First-principles data

With DFT-PBE, we obtain for Mn₂NiPd (I4/mmm, tetragonal) (remark: not the ground state; doubtful: it includes the strain energy of another functional's geometry) an energy of mixing from NiMn and PdMn in the Pm-3m structure of 47.34 meV/atom.